DFT-PBEsol gives the (100) surface of Ni3B (Cmcm) (6.8 Å film) a workfunction of 4.89 eV.
DFT (LDA) gives the (001) surface of NaCdAs (Pnma) (12.0 Å film) a workfunction of 3.25 eV.
DFT-r2SCAN gives a film, in (101) orientation, of AlFe3V2 (about 11 Å thick ({310} on the underlying cubic axes), with Co for the outermost Fe) (remark: doubtful) a workfunction of 4.09 eV.
DFT-HSE06 predicts that a (100)-oriented surface of Sn3InLa3 (C2/m) (11.4 Å film) has a workfunction of 3.13 eV.
HISS predicts that a (10-10)-oriented surface of CoIr (P-3m1) (9.2 Å film) (remark: doubtful) has a workfunction of 5.03 eV.
DFT (LDA) gives a film, in (010) orientation, of silver(II,III) oxide (Ag3O4) (about 9 Å thick, with C for the outermost O) a workfunction of 4.71 eV.
DFT-PBEsol predicts that a (100)-oriented surface of MnBaAs2O8 (C2/m) (4.0 Å film) (remark: not the ground state; doubtful) has a workfunction of 6.46 eV.
DFT-r2SCAN gives a (110)-oriented surface of PtMgLiSb (F-43m) (4.6 Å film) a workfunction of 3.47 eV.
mBEEF predicts that neutral antisite arsenic on the sulfur sublattice (next to 2 As and 1 In) in a sheet of InAsS3 (20-atom cell) (remark: doubtful) has a workfunction of 6.07 eV.
DFT-PBEsol gives the (100) surface of CaCu2Al2 (I4/mmm) (8.3 Å film) a workfunction of 3.87 eV.
HSE12s predicts that a (10-10)-oriented surface of Sn3NiPd2La3 (P-62m) (13.1 Å film) has a workfunction of 2.70 eV.
DFT (LDA) gives a (001) film of CaPd2Sn (about 11 Å thick (on the ordered crystal's own axes), with Mg for the outermost Ca) a workfunction of 4.21 eV.
r2SCAN+SOC predicts that a (101)-oriented surface of Nb2Si (I4/mcm) (9.8 Å film) has a workfunction of 3.84 eV.
DFT-PBEsol predicts that a (001)-oriented surface of TcUC2 (Pnma) (11.0 Å film) has a workfunction of 4.69 eV.
DFT-PBEsol predicts that the (001) surface of LaZnGa3 (P21/m) (17.1 Å film) has a workfunction of 4.47 eV.
DFT-HSE06 gives a (010)-oriented surface of CuP4 (P2_1/c) (4.8 Å film) a workfunction of 5.06 eV.